Relaxed structures from a DFT study of interstitial Ga near the interface of amorphous Al2O3 on amorphous InGaZn4O7

They can include metastable forms and reference structures, such as a clean host or a free molecule. Learned potentials proposed many of the starting structures, and made any amorphous part.

A periodic cell (Al52Ga12In11O155Zn44, charge +2, net moment 1 μB), relaxed in HSE06:
274
Lattice="11 0 0 0 11 0 0 0 25.5228" pbc="T T T"
Al 3.633 1.379 0.017
Zn 3.596 4.411 0.046
Zn 0.566 1.369 0.176
O 5.536 3.902 0.163
O 8.584 7.794 0.179
Al 10.702 4.62 0.334
Zn 2.272 6.976 0.333
Zn 10.539 7.934 0.433
Zn 5.107 8.664 0.365
Ga 6.656 0.521 0.498
O 7.016 9.753 0.575
In 7.595 5.852 0.653
O 3.216 8.861 0.766
Zn 8.63 2.318 1.406
O 3.007 5.63 1.425
O 6.024 7.221 1.414
O 3.969 1.878 1.681
O 10.436 1.565 1.813
O 7.777 3.998 2.043
O 6.886 1.366 2.112
O 10.873 4.497 2.115
O 0.87 7.613 2.096
In 7.744 8.462 2.109
In 5.739 3.2 2.249
Zn 4.482 6.528 2.366
Zn 1.372 5.714 2.558
O 8.674 6.6 2.56
Zn 2.377 8.89 2.59
Zn 10.663 10.9 2.756
Ga 3.06 0.961 3.01
O 9.525 9.346 2.972
O 1.665 10.685 3.007
Zn 0.331 2.805 3.142
O 4.881 4.872 3.293
Zn 10.475 7.665 3.51
In 8.929 4.822 3.628
O 3.788 7.899 3.619
O 6.95 9.557 3.661
O 4.387 0 3.827
Zn 6.307 0.622 3.841
O 2.171 2.425 3.787
O 5.533 2.521 4.347
O 1.944 5.443 4.441
Zn 5.271 8.924 4.438
In 3.44 3.848 4.58
Ga 8.638 9.967 4.623
O 10.194 3.396 4.67
O 10.262 0.138 4.776
Zn 5.75 5.704 4.831
O 0.933 8.383 4.856
O 9.941 6.318 5.039
Zn 1.065 10.342 5.002
Zn 2.608 7.278 5.066
O 7.567 4.99 5.276
O 7.648 0.378 5.378
O 6.339 7.346 5.582
Zn 4.217 0.449 5.703
In 0.365 4.816 5.724
Zn 9.375 1.492 5.931
Ga 8.119 6.825 5.914
O 8.907 8.618 5.87
O 4.614 4.612 6.062
O 2.357 0.157 6.192
In 6.418 3.195 6.158
O 4.989 9.687 6.213
In 10.774 7.948 6.564
O 1.736 3.525 6.67
O 3.221 7.631 6.863
Zn 6.57 10.728 6.883
O 5.341 1.407 7.013
Zn 1.437 1.605 6.966
O 8.162 2.442 7.14
Zn 5.266 8.036 7.211
O 0.5 6.128 7.425
Zn 2.777 9.531 7.39
O 10.645 1.377 7.599
O 0.803 9.261 7.71
O 8.617 6.786 7.763
Zn 4.603 5.05 7.945
O 6.178 3.971 8.188
Zn 2.243 6.756 8.257
O 6.697 9.601 8.447
Zn 4.184 1.14 8.543
Zn 9.666 2.803 8.532
Ga 1.899 3.75 8.51
O 5.534 6.674 8.561
Zn 0.004 10.742 8.609
Zn 6.944 2.295 8.752
Zn 7.242 5.534 8.793
O 2.494 2.036 8.882
Zn 10.18 5.686 8.93
O 3.775 10.253 8.938
O 3.05 5.021 9.118
In 8.196 8.384 9.106
O 0.316 3.931 9.394
O 8.732 4.408 9.36
O 9.4 10.01 9.627
O 5.639 1.366 9.918
O 2.421 7.522 9.973
Zn 5.622 10.206 10.031
O 8.518 1.967 10.09
O 10.418 7.037 10.311
O 1.067 10.869 10.277
Zn 5.418 7.114 10.417
O 7.442 7.019 10.492
In 2.752 9.503 10.635
Ga 8.431 0.246 10.681
In 2.116 1.569 10.933
Ga 8.378 3.622 11.078
Ga 1.057 7.124 11.11
Zn 3.342 4.994 11.172
O 4.735 8.76 11.161
Zn 0.293 4.246 11.344
Zn 10.659 9.747 11.259
Ga 5.353 2.424 11.376
O 6.577 3.823 11.413
O 7.051 10.353 11.405
O 3.633 3.081 11.497
O 3.435 0.178 11.804
Zn 8.95 6.9 11.757
O 9.529 4.837 11.883
O 1.184 8.73 11.999
O 9.585 0.178 12.144
O 0.633 2.475 12.092
O 1.56 5.592 12.092
O 4.789 6.007 12.121
O 9.413 8.61 12.633
Zn 6.511 5.215 12.805
Ga 10.143 1.693 12.93
Zn 5.291 8.35 12.868
O 8.545 2.626 13.008
O 5.574 1.599 13.142
Zn 7.986 9.832 13.06
Al 4.075 0.459 13.378
Zn 0.069 8.642 13.64
O 8.009 6.181 13.653
Zn 9.612 5.091 13.828
Al 1.487 5.728 14.048
O 2.678 7.319 14.04
Zn 4.339 3.111 14.112
Ga 4.185 6.24 14.068
O 3.136 1.601 14.229
Ga 7.149 2.265 14.156
Zn 1.482 2.544 14.186
O 3.059 4.666 14.226
O 0.01 6.791 14.203
O 6.642 8.539 14.183
O 0.272 4.216 14.319
O 4.286 9.871 14.304
O 6.245 3.979 14.39
O 10.992 1.298 14.456
O 7.224 10.928 14.618
O 1.276 9.71 14.793
Al 2.806 8.844 14.947
Al 7.689 7.314 14.986
Al 5.873 9.898 15.309
Al 0.366 0.039 15.565
O 7.945 2.007 15.867
O 9.136 7.847 15.906
Al 8.197 0.294 16.041
O 1.414 5.743 16.022
O 4.389 5.8 16.003
Al 10.862 6.862 15.988
O 9.707 10.435 15.962
O 1.862 3.183 16.139
Al 6.012 4.747 16.079
O 4.671 3.306 16.214
Al 0.299 4.227 16.16
Al 3.126 4.406 16.214
O 6.86 6.389 16.224
O 9.895 5.433 16.412
O 5.316 0.222 16.564
O 3.152 8.329 16.592
O 6.447 8.994 16.731
Al 9.756 9.047 17.034
O 0.924 0.541 17.058
O 7.375 4.141 17.099
O 0.332 8.241 17.073
Al 4.753 1.808 17.183
O 10.695 3.063 17.288
Al 1.441 2.111 17.535
Al 8.534 5.379 17.548
Al 3.584 6.587 17.53
Al 7.744 2.468 17.616
O 7.707 0.162 17.758
Al 6.484 7.544 17.839
O 3.21 1.572 17.936
O 3.144 4.843 17.94
Al 1.899 8.68 17.868
Al 6.082 10.325 18.032
O 6.082 2.353 18.293
O 5.101 6.607 18.454
O 7.826 6.649 18.561
O 2.443 7.252 18.673
O 9.459 9.523 18.691
O 8.976 2.006 18.836
O 2.224 10.069 18.847
O 1.312 2.971 19.104
Al 10.379 3.216 19.059
O 9.244 4.64 19.055
O 5.999 8.88 19.095
O 5.064 0.184 19.341
Al 9.012 0.258 19.256
Al 3.287 0.415 19.254
Al 2.582 4.242 19.524
Al 5.736 3.172 19.805
O 3.979 3.175 20.13
O 6.506 4.747 20.062
O 1.172 5.35 20.08
Al 5.246 5.988 20.123
O 0.723 8.468 20.134
Al 9.996 8.577 20.08
Al 8.254 5.659 20.152
O 10.677 0.325 20.258
Al 2.03 7.012 20.37
Al 1.186 10.193 20.44
O 9.347 7.059 20.464
O 7.786 10.977 20.538
O 3.615 5.629 20.642
Al 5.046 8.701 20.592
O 2.441 0.459 20.805
Al 6.108 0.418 20.896
O 10.538 3.092 20.919
O 3.321 8.382 20.991
O 5.906 2.132 21.199
O 5.88 7.227 21.207
Al 0.623 4.385 21.422
O 9.497 9.254 21.637
Al 10.765 1.5 21.671
O 5.322 10.039 21.666
Al 4.219 2.693 21.886
O 8.426 5.578 22.011
O 2.246 3.795 22.053
O 1.861 6.676 22.15
Al 9.041 7.337 22.194
Al 8.425 10.569 22.224
O 0.937 10.129 22.362
O 9.257 1.199 22.53
Al 3.315 5.385 22.53
Al 2.349 0.364 22.595
O 3.96 1.186 22.781
O 4.736 4.138 22.83
Al 2.998 8.113 22.763
O 1.078 1.679 22.929
O 6.856 0.375 22.975
O 10.833 4.834 22.961
O 7.658 7.951 23.034
Al 5.996 7.262 23.106
O 4.233 6.875 23.171
Al 8.991 4.614 23.336
O 10.459 7.542 23.252
O 7.579 3.43 23.397
Al 10.623 9.356 23.385
Al 5.077 10.602 23.391
O 3.264 9.883 23.482
Al 7.909 1.713 23.55
Al 0.832 6.396 23.651
Al 1.655 3.322 23.783
O 8.973 9.999 23.889
Al 6.066 4.254 24.009
O 2.301 5.138 24.096
O 5.773 8.912 24.083
O 6.55 5.915 24.223
O 1.945 7.909 24.216
Al 7.726 8.927 24.558
O 3.028 2.773 24.754
Al 2.13 9.602 25.007
O 5.064 0.442 25.074
O 0.408 3.199 25.104
O 9.098 4.78 25.113
O 0.307 9.574 25.09
O 8.014 1.508 25.267
O 0.358 6.186 25.414
O 2.188 0.353 25.487

A periodic cell (Al52Ga12In11O155Zn44, charge +1), relaxed in HSE06:
274
Lattice="11 0 0 0 11 0 0 0 25.5228" pbc="T T T"
Al 3.616 1.373 0.015
Zn 3.573 4.407 0.05
Zn 0.547 1.365 0.167
O 5.515 3.896 0.167
O 8.569 7.79 0.174
Al 10.68 4.616 0.337
Zn 2.243 6.985 0.351
Zn 10.52 7.934 0.445
Zn 5.092 8.663 0.368
Ga 6.642 0.517 0.494
O 7.001 9.75 0.567
In 7.577 5.848 0.663
O 3.203 8.868 0.765
Zn 8.616 2.311 1.411
O 2.99 5.63 1.422
O 6.006 7.222 1.415
O 3.953 1.871 1.678
O 10.428 1.564 1.809
O 7.766 3.991 2.045
O 6.87 1.369 2.102
O 10.858 4.491 2.119
O 0.869 7.608 2.093
In 7.742 8.461 2.101
In 5.721 3.197 2.251
Zn 4.466 6.524 2.37
O 8.648 6.59 2.547
Zn 1.362 5.705 2.565
Zn 2.37 8.896 2.59
Zn 10.682 10.897 2.747
O 9.535 9.347 2.935
Ga 3.055 0.96 3.019
O 1.666 10.683 3.012
Zn 0.329 2.791 3.144
O 4.853 4.861 3.283
Zn 10.479 7.68 3.521
In 8.935 4.814 3.62
O 3.782 7.91 3.609
O 6.959 9.599 3.618
O 4.388 0.003 3.824
Zn 6.303 0.646 3.847
O 2.168 2.427 3.786
O 5.541 2.533 4.345
O 1.947 5.442 4.438
Zn 5.289 8.938 4.388
In 3.433 3.837 4.617
Ga 8.641 9.996 4.586
O 10.195 3.378 4.674
O 10.271 0.146 4.755
Zn 5.765 5.67 4.8
O 0.912 8.37 4.859
O 9.952 6.298 5.003
Zn 1.045 10.321 5.041
Zn 2.591 7.288 5.053
O 7.671 0.416 5.346
O 7.581 4.98 5.271
O 6.352 7.344 5.466
Zn 4.225 0.417 5.714
In 0.372 4.804 5.721
O 8.909 8.618 5.787
Zn 9.399 1.517 5.92
Ga 8.118 6.833 5.865
O 4.639 4.612 6.062
O 2.368 0.135 6.192
In 6.431 3.186 6.176
O 5.093 9.703 6.171
O 1.776 3.519 6.636
In 10.736 7.916 6.575
O 3.213 7.671 6.837
Zn 6.62 10.787 6.886
O 5.334 1.423 6.99
Zn 1.48 1.6 6.974
Zn 5.246 8.039 7.095
O 8.172 2.426 7.154
O 0.529 6.113 7.408
Zn 2.729 9.533 7.449
O 10.677 1.399 7.581
O 0.758 9.293 7.647
O 8.71 6.844 7.691
Zn 4.663 5.073 7.95
O 6.231 3.999 8.196
Zn 2.27 6.753 8.238
O 5.634 6.727 8.41
Zn 4.218 1.122 8.549
Zn 9.7 2.812 8.538
Ga 1.939 3.75 8.487
O 6.802 9.747 8.48
Zn 0.04 10.772 8.618
Zn 6.985 2.329 8.799
Zn 7.313 5.576 8.789
O 2.523 2.035 8.861
O 3.81 10.239 8.923
Zn 10.243 5.679 8.956
In 8.259 8.447 9.038
O 3.078 5.041 9.056
O 0.368 3.928 9.394
O 8.775 4.423 9.353
O 9.475 10.03 9.634
O 5.657 1.381 9.911
O 2.451 7.561 9.934
O 8.583 1.99 10.093
Zn 5.701 10.235 10.083
O 10.495 7.038 10.305
Zn 5.477 7.193 10.256
O 1.139 10.859 10.257
O 7.538 7.058 10.38
Ga 8.521 0.269 10.697
In 2.851 9.502 10.675
In 2.144 1.575 10.933
Ga 8.414 3.632 11.1
Zn 3.416 5.01 11.133
Ga 1.128 7.131 11.113
O 4.835 8.79 11.19
Zn 10.732 9.747 11.265
Ga 5.37 2.412 11.392
Zn 0.353 4.258 11.361
O 7.118 10.446 11.426
O 3.649 3.083 11.483
O 6.627 3.764 11.455
O 4.952 5.986 11.674
Zn 8.982 6.909 11.72
O 3.466 0.2 11.816
O 9.578 4.849 11.868
O 1.253 8.729 12.018
O 9.691 0.194 12.134
O 0.672 2.485 12.105
O 1.616 5.602 12.096
O 9.451 8.616 12.597
Zn 6.399 5.253 12.789
Zn 5.271 7.948 12.842
Ga 10.178 1.707 12.954
O 8.582 2.632 13.033
Zn 7.951 9.766 13.042
O 5.579 1.599 13.153
Al 4.087 0.455 13.406
O 7.994 6.171 13.623
Zn 0.093 8.627 13.64
Zn 9.611 5.103 13.815
Ga 7.153 2.267 14.146
Zn 4.336 3.148 14.097
Al 1.509 5.751 14.076
O 2.599 7.313 14.15
O 6.684 8.552 14.14
O 3.15 1.626 14.231
Zn 1.501 2.567 14.194
O 10.987 6.779 14.212
O 0.282 4.225 14.325
O 3.076 4.698 14.293
Ga 4.217 6.336 14.272
O 6.239 3.973 14.396
O 4.249 9.894 14.352
O 0.004 1.332 14.496
O 7.209 10.938 14.614
O 1.255 9.727 14.816
Al 7.672 7.3 14.962
Al 2.795 8.868 14.975
Al 5.867 9.866 15.256
Al 0.348 0.051 15.586
O 7.936 2.01 15.877
O 9.111 7.838 15.914
Al 8.171 0.294 16.035
Al 10.838 6.851 15.996
O 9.687 10.441 15.967
Al 5.999 4.728 16.084
O 1.379 5.739 16.073
O 4.37 5.788 16.124
O 1.848 3.177 16.166
O 4.662 3.303 16.236
Al 0.283 4.226 16.165
O 6.857 6.373 16.227
Al 3.117 4.39 16.256
O 9.861 5.42 16.411
O 5.309 0.223 16.562
O 3.141 8.344 16.627
O 6.391 8.973 16.716
Al 9.734 9.045 17.027
O 0.887 0.537 17.095
O 7.344 4.131 17.126
O 0.306 8.237 17.082
Al 4.733 1.794 17.18
O 10.684 3.069 17.307
Al 8.499 5.382 17.54
Al 1.413 2.111 17.555
Al 7.719 2.457 17.619
Al 3.548 6.566 17.59
O 7.689 0.144 17.758
Al 6.454 7.537 17.838
O 3.189 1.567 17.946
Al 1.875 8.677 17.865
O 3.112 4.82 17.995
Al 6.053 10.312 18.002
O 6.062 2.33 18.308
O 5.066 6.635 18.51
O 7.79 6.639 18.573
O 2.391 7.248 18.694
O 9.444 9.516 18.693
O 8.953 1.998 18.841
O 2.187 10.057 18.864
O 1.282 2.949 19.142
Al 10.348 3.214 19.068
O 9.216 4.638 19.057
O 6.008 8.886 19.101
Al 8.988 0.248 19.248
O 5.03 0.162 19.335
Al 3.256 0.404 19.254
Al 2.55 4.22 19.566
Al 5.713 3.16 19.808
O 6.477 4.734 20.078
O 1.138 5.347 20.1
Al 8.227 5.656 20.15
Al 9.97 8.572 20.082
O 3.959 3.154 20.157
Al 5.221 5.978 20.151
O 0.695 8.462 20.174
O 10.653 0.319 20.269
Al 1.989 7.011 20.386
O 9.325 7.053 20.467
Al 1.159 10.189 20.45
O 7.769 10.975 20.542
Al 5.036 8.692 20.585
O 3.591 5.611 20.667
O 2.423 0.448 20.816
Al 6.083 0.399 20.859
O 10.494 3.092 20.936
O 3.312 8.368 20.998
O 5.895 2.109 21.2
O 5.863 7.221 21.223
Al 0.58 4.384 21.434
O 9.467 9.246 21.64
Al 10.741 1.497 21.674
O 5.312 10.032 21.663
Al 4.227 2.669 21.897
O 8.399 5.576 22.014
O 2.203 3.799 22.058
O 1.841 6.675 22.163
Al 9.021 7.334 22.195
Al 8.402 10.566 22.228
O 0.913 10.129 22.377
O 9.236 1.193 22.537
Al 3.287 5.373 22.538
Al 2.328 0.357 22.603
O 3.942 1.174 22.794
O 4.713 4.12 22.841
Al 2.987 8.101 22.769
O 1.056 1.675 22.933
O 6.842 0.36 23
O 10.799 4.84 22.973
O 7.64 7.944 23.041
Al 5.976 7.256 23.113
O 4.215 6.858 23.185
Al 8.962 4.615 23.341
O 10.439 7.54 23.256
O 7.555 3.423 23.401
Al 10.603 9.352 23.393
Al 5.066 10.595 23.389
O 3.249 9.872 23.481
Al 7.89 1.707 23.555
Al 0.81 6.394 23.66
Al 1.635 3.317 23.784
O 8.959 9.994 23.893
Al 6.045 4.248 24.016
O 2.275 5.13 24.103
O 5.75 8.903 24.083
O 6.534 5.907 24.229
O 1.928 7.904 24.224
Al 7.709 8.924 24.557
O 3.008 2.769 24.757
Al 2.113 9.598 25.004
O 5.046 0.434 25.077
O 0.388 3.197 25.104
O 9.075 4.773 25.119
O 0.291 9.569 25.098
O 8.006 1.504 25.27
O 0.333 6.184 25.421
O 2.168 0.351 25.471

A periodic cell (Al52Ga12In11O155Zn44, charge +1), relaxed in HSE06:
274
Lattice="11 0 0 0 11 0 0 0 25.5228" pbc="T T T"
Al 3.645 1.367 0.013
Zn 3.608 4.391 0.053
Zn 0.573 1.36 0.167
O 5.541 3.882 0.166
O 8.6 7.796 0.192
Al 10.721 4.617 0.312
Zn 2.332 6.933 0.258
Zn 10.562 7.929 0.433
Zn 5.115 8.667 0.35
Ga 6.672 0.524 0.494
O 7.035 9.757 0.572
In 7.612 5.859 0.651
O 3.223 8.843 0.754
Zn 8.629 2.333 1.415
O 3.011 5.627 1.422
O 6.021 7.226 1.415
O 3.966 1.869 1.682
O 10.432 1.563 1.804
O 7.762 4.009 2.043
O 6.887 1.366 2.114
O 10.881 4.498 2.087
O 0.831 7.621 2.104
In 7.73 8.468 2.113
In 5.729 3.197 2.256
Zn 4.477 6.536 2.369
Zn 1.355 5.735 2.528
O 8.658 6.602 2.571
Zn 2.349 8.881 2.557
Zn 10.631 10.907 2.762
Ga 3.038 0.957 3.002
O 9.497 9.351 2.99
O 1.643 10.678 2.995
Zn 0.306 2.825 3.125
O 4.851 4.87 3.294
Zn 10.434 7.654 3.511
O 3.758 7.904 3.613
In 8.865 4.832 3.656
O 6.922 9.563 3.664
O 4.362 0.008 3.836
Zn 6.283 0.636 3.848
O 2.145 2.426 3.761
O 5.549 2.526 4.341
O 1.898 5.459 4.429
Zn 5.239 8.932 4.435
O 10.148 3.415 4.636
In 3.38 3.861 4.571
Ga 8.602 9.966 4.636
O 10.228 0.135 4.786
Zn 5.71 5.692 4.84
O 0.879 8.374 4.861
Zn 1.032 10.328 4.981
O 9.869 6.329 5.064
Zn 2.567 7.295 5.058
O 7.519 4.989 5.315
O 7.624 0.386 5.392
O 6.29 7.34 5.585
Zn 4.167 0.43 5.718
In 0.306 4.83 5.705
O 8.842 8.621 5.898
Zn 9.327 1.464 5.981
Ga 8.056 6.826 5.976
O 4.561 4.603 6.052
O 2.306 0.134 6.178
In 6.371 3.186 6.184
O 4.972 9.685 6.211
O 1.652 3.497 6.61
In 10.71 7.965 6.567
O 3.175 7.639 6.858
Zn 6.534 10.75 6.89
O 5.286 1.414 7
Zn 1.378 1.568 6.968
O 8.127 2.462 7.18
Zn 5.224 8.036 7.206
O 0.402 6.13 7.416
Zn 2.722 9.537 7.424
O 10.587 1.353 7.615
O 0.763 9.231 7.733
O 8.502 6.799 7.846
Zn 4.523 5.049 7.932
O 6.082 3.958 8.206
Zn 2.122 6.758 8.205
O 6.672 9.649 8.45
Ga 1.788 3.729 8.451
Zn 4.155 1.196 8.562
Zn 9.613 2.809 8.58
O 5.482 6.687 8.581
Zn 10.963 10.721 8.625
O 2.414 2.03 8.833
Zn 6.932 2.338 8.813
Zn 7.095 5.531 8.895
O 3.709 10.312 8.924
O 2.921 5.02 9.022
Zn 10.068 5.698 8.956
In 8.088 8.401 9.206
O 0.201 3.922 9.334
O 8.597 4.449 9.447
O 9.379 9.998 9.643
O 5.64 1.353 9.939
O 2.519 7.541 9.913
Zn 5.601 10.261 10.006
O 8.485 1.968 10.137
Zn 4.592 7.106 10.242
O 10.501 7.005 10.326
O 1.041 10.839 10.276
Ga 8.44 0.233 10.713
In 2.794 9.547 10.693
O 7.44 7.267 10.803
In 2.081 1.533 10.917
Zn 3.223 4.794 11.13
Ga 1.159 7.091 11.097
O 4.787 8.832 11.093
Ga 8.331 3.62 11.186
Zn 0.261 4.256 11.311
Zn 10.677 9.697 11.265
Ga 5.357 2.409 11.429
O 3.602 2.955 11.389
O 6.54 3.839 11.517
O 7.111 10.256 11.46
O 4.538 5.954 11.767
Zn 9.075 6.888 11.841
O 3.393 0.188 11.853
O 9.537 4.826 11.912
O 0.62 2.494 12.031
O 1.271 8.699 11.964
O 1.546 5.554 12.075
Zn 6.327 8.32 12.132
O 9.618 0.188 12.156
O 9.567 8.64 12.664
Ga 10.199 1.71 12.941
Zn 6.45 5.296 12.946
O 8.577 2.588 13.024
O 5.603 1.553 13.138
Zn 8.231 9.94 13.186
Al 4.092 0.443 13.411
O 8.135 6.189 13.684
Zn 0.236 8.633 13.653
Ga 4.384 6.286 13.753
Zn 9.689 5.079 13.871
O 2.816 7.29 14.008
Al 1.623 5.747 14.078
O 6.803 8.592 14.074
O 3.192 1.634 14.241
Ga 7.204 2.199 14.209
Zn 1.563 2.594 14.214
Zn 4.426 3.123 14.185
O 3.122 4.652 14.227
O 0.122 6.796 14.211
O 0.333 4.211 14.348
O 0.108 1.274 14.416
O 4.335 9.917 14.357
O 6.353 3.885 14.451
O 7.316 0.006 14.637
O 1.404 9.7 14.802
Al 2.955 8.813 14.92
Al 7.747 7.346 14.97
Al 5.945 9.876 15.21
Al 0.471 0.031 15.55
O 8.064 2.022 15.934
O 9.201 7.864 15.913
O 1.48 5.759 16.047
Al 10.93 6.871 15.987
O 9.79 10.449 15.953
Al 8.281 0.313 16.096
Al 6.028 4.785 16.061
O 4.456 5.784 16.089
O 1.924 3.208 16.171
O 4.715 3.294 16.242
Al 0.369 4.248 16.184
Al 3.204 4.434 16.216
O 6.97 6.404 16.246
O 9.954 5.45 16.429
O 5.407 0.247 16.546
O 3.233 8.319 16.59
O 6.446 8.969 16.669
Al 9.832 9.06 17.031
O 0.983 0.557 17.052
O 7.38 4.181 17.119
O 0.401 8.252 17.066
Al 4.814 1.802 17.189
O 10.751 3.075 17.297
Al 1.496 2.124 17.541
Al 8.54 5.435 17.508
Al 3.644 6.564 17.535
Al 7.806 2.547 17.633
O 7.776 0.066 17.779
Al 6.519 7.542 17.82
Al 1.98 8.673 17.825
O 3.263 1.571 17.945
O 3.174 4.827 17.976
Al 6.118 10.304 17.971
O 6.153 2.332 18.316
O 5.14 6.638 18.5
O 7.858 6.669 18.589
O 2.487 7.253 18.669
O 9.545 9.507 18.701
O 9.02 1.986 18.831
O 2.244 10.053 18.841
O 9.252 4.628 19.027
O 1.345 2.946 19.136
Al 10.41 3.215 19.053
O 6.063 8.89 19.076
Al 9.045 0.235 19.248
Al 3.314 0.396 19.237
O 5.089 0.16 19.309
Al 2.613 4.226 19.535
Al 5.772 3.167 19.806
O 6.534 4.739 20.078
O 1.2 5.347 20.076
Al 8.286 5.652 20.135
Al 5.279 5.984 20.137
Al 10.044 8.551 20.087
O 4.017 3.162 20.152
O 0.766 8.453 20.183
O 10.711 0.318 20.27
Al 2.062 7.009 20.358
Al 1.217 10.182 20.434
O 9.413 7.026 20.476
O 7.825 10.977 20.545
Al 5.095 8.697 20.567
O 3.651 5.618 20.661
O 2.486 0.433 20.802
Al 6.133 0.399 20.824
O 10.546 3.099 20.924
O 3.372 8.374 20.986
O 5.946 2.103 21.195
O 5.915 7.229 21.219
Al 0.637 4.391 21.414
O 9.509 9.238 21.634
O 5.369 10.04 21.648
Al 10.786 1.502 21.664
Al 4.28 2.669 21.888
O 8.428 5.575 22.009
O 2.249 3.807 22.059
O 1.892 6.669 22.145
Al 9.061 7.329 22.19
Al 8.447 10.567 22.227
O 0.965 10.123 22.372
O 9.285 1.197 22.54
Al 3.336 5.375 22.526
Al 2.377 0.354 22.587
Al 3.032 8.108 22.747
O 3.988 1.178 22.79
O 4.758 4.118 22.84
O 1.107 1.673 22.916
O 6.891 0.357 23.017
O 10.844 4.845 22.955
Al 6.019 7.257 23.107
O 7.687 7.934 23.052
O 4.257 6.865 23.183
Al 9.003 4.614 23.327
O 10.476 7.539 23.254
O 7.596 3.422 23.403
Al 10.647 9.35 23.381
Al 5.116 10.605 23.376
O 3.297 9.876 23.476
Al 7.936 1.706 23.558
Al 0.844 6.396 23.632
Al 1.675 3.31 23.77
O 9.004 9.992 23.89
Al 6.083 4.243 24.018
O 2.327 5.139 24.104
O 5.797 8.908 24.079
O 6.561 5.905 24.237
O 1.961 7.913 24.194
Al 7.75 8.927 24.558
O 3.036 2.761 24.756
Al 2.146 9.595 24.991
O 5.078 0.432 25.079
O 0.417 3.189 25.083
O 9.112 4.785 25.106
O 0.326 9.568 25.09
O 8.037 1.514 25.279
O 0.385 6.185 25.402
O 2.199 0.344 25.485
